Simulation summary

When the (100) face of SnO5S (#91) is calculated with DFT (r2SCAN), the surface energy σ is 0.6 J m⁻².
We ran hybrid DFT (HSE06) on Ba20OTe19 (P-1) and found that its calculated electronic band gap is 2.3 eV.
We ran DFT (r2SCAN) on EuAg7TiV7O8F32 (P1) and found that its density is 4.65 g/cm3, its energy above the convex hull of competing phases is 16 meV per atom and its cohesive energy (E_coh) is 4.61 eV/atom.
We ran DFT (r2SCAN) on Nb2HfBa2Cs2O10 (#139) and found that its magnetization M is 0.0 μ_B/atom.
When NiSbAsO6 (#149) is calculated with hybrid DFT (HSE06), the calculated electronic band gap is 4.2 eV.
We ran DFT (r2SCAN) on NaThPd6 (P4/mmm) and found that its density is 10.82 g/cm3, its energy above the convex hull of competing phases is -2 meV per atom, its cohesive energy (E_coh) is 4.53 eV/atom and its total density of states (TDOS) at EF is 0.37 per eV per atom.
When InCdRh (#70) is calculated with DFT (r2SCAN), the cell volume per atom is 20 Å^3/atom.
We ran DD-r²SCANH on MgK2P2S6 (#14) and found that its difference between the lowest direct and fundamental band gaps (E_dir − Eg) in DD-r2SCANH is 0.13 eV.
When BePt5Ta (#123) is calculated with DFT (r2SCAN), the mean E_vac for a set of vacancies is 1.32 eV.
We ran DFT (r2SCAN) on La3NaGeSe3 (#214) and found that its density is 5.29 g/cm3, its energy above the convex hull of competing phases is 3 meV per atom and its cohesive energy (E_coh) is 4.90 eV/atom.
We ran DFT (r2SCAN) on Cs2NiPd29S4 (P1) (remark: the magnetic order is undecided) and found that its magnetization M is 0.2 μ_B/atom.
When the (01-11) face of BeCu7Sc4 (#164) is calculated with DFT (r2SCAN), the work function is 3.3 eV.
We ran DFT (r2SCAN) on the (100) face of Cu3Ir8Ta5Ti3Si8 (#38) and found that its surface energy σ is 2.2 J m⁻².
We ran band alignment (HSE06, as a correction to r²SCAN+U) on the (011) face of TaNiNdCaO6 (#2) (remark: about 1.7 eV more on a face of like energy; 4f levels left out) and found that its valence-band discontinuity ΔEv seen by holes from GaAs (HSE06 hybrid functional) is 0.42 eV.
We ran DFT (r2SCAN) on RuY3O7 (#20) and found that its density is 5.61 g/cm3, its energy above the convex hull of competing phases is -33 meV per atom and its cohesive energy (E_coh) is 6.54 eV/atom.
When Al3Zn2Sb3Te2 (#44) is calculated with r²SCAN+rVV10, the shear modulus of elasticity is 29 GPa and the tensile modulus is 74 GPa.